Formula & Symmetry & System & Method & Remark & Result \\
\hline
bare Ru(0001) & - & band of the in-plane vibration of H bonded to three Ru (mixed with the up-and-down vibration of H bonded to three Ru; the higher in wavenumber of 2 such; 3 modes per cell) at the reacting site before the step SiH2* → SiH* + H* (earlier: SiH4 dissociates at its bond to H, then the fragment gives H to the face), 1.0 nm² cell & PBEsol & not checked against measurements; one H had left the Si atom beforehand, which the equation doesn't show & I$_{IR}$ per cell (E ⊥ surface) 1.5 km/mol \\
near-interface Si dangling bond with three Si back-bonds at HfSiO$_{4}$/Si(001) & - & 0.5 Å into the Si from interface 2, the lower (001) face of Si against HfSiO4, total charge 0, reaction: Si• + H2O → Si-OH + H & HISS & one path at one site in one model; the released atom ends up bonded, not free; an end point may not be fully relaxed; the path dips below its start; not checked against measurements & energy difference between final and initial states, E$_{f}$ − E$_{i}$ -0.23 eV \\
In monomer at an A step (square microfacet) on Hf(0001) & - & - & transition-state theory on PBEsol & the same calculation in r2SCAN+rVV10 missed its lab check on barriers & Γ$_{hop}$ per path on the terrace at 25 °C 1.4e+10 s⁻¹; Γ$_{hop}$ per path on the terrace at 100 °C 3.8e+10 s⁻¹ \\
Pd at the Cu/rock-salt TaN coincidence interface (Cu(111) ∥ TaN(111), Ta-terminated) & - & area per solute 0.72 nm², supercell with 13:9 surface cells, rotation angle 13.9°, in-plane strains in TaN of -2.3% and -2.3% & RPBE & the same calculation in r2SCAN missed its lab check; an idealized interface, with no sites tried inside the TaN; the partner has distorted; the conductor would break within itself first & Rice-Wang change in work of separation per solute atom, solute on the TaN fracture surface (negative if embrittling) -0.84 eV \\
Bi3SbTe6 & R-3m & F on Te's site, an ordered alloy, on the 3a site with 6 Bi neighbours at a mean 3.26 Å, with the pure elements as reservoirs & r2SCAN+rVV10 with HSE06 band edges & not checked against measurements & ΔH$_{f}$ (E$_{F}$ = E$_{VBM}$ + E$_{g}$/2) -1.96 eV; stable charge state q at midgap E$_{F}$ 1 e \\
clean 2×1 Si(001) with all top-layer sites occupied by phosphorus & - & neutral S atom on Si's site, slab model with a 2.36 nm² lateral cell & HSE06-D3(BJ)//r2SCAN+rVV10 & r2SCAN+rVV10 missed its lab check; its electronic state is in doubt; may include the trapping of the dopant's carrier & segregation energy from the ninth to the third atomic layer (under a dimer row), negative if favourable -0.40 eV; segregation energy from layer 9 to layer 4 (beneath a dimer row), negative if favorable -0.22 eV; segregation energy from layer 9 to layer 6, negative if favorable -0.07 eV \\
cubic indium sesquioxide & - & Hf–O defect pair ($\mathrm{Hf_{In}}$–$\mathrm{O_{i}}$), charge 0, spin 1/2, on the In site with 6 O at a mean 2.19 Å, about C1 symmetry, nucleus: O with 3 In at 2.11 to 2.23 Å and 1 Hf at 2.16 Å, 2.49 Å from the atom with the most spin & HSE06 & this charge is never the stable one & l = 1 component of the spin population in the atom's PAW sphere 0.021 electrons \\
hydroxylated α-Al2O3(0001), with 15.3 bridging OH per nm² & - & adsorbed product of the step O-AlMe(OiPr)* + H2O → O-Al(OH)(OiPr)* + CH4 (earlier: AlMe2(OiPr) monomer binds at O-H and loses Me as CH4), coverage 0.73 per nm² & r2SCAN on r2SCAN+rVV10 geometries & the product may have lower forms & ΔVL on adsorption with respect to the adsorbate-free substrate 0.51 eV \\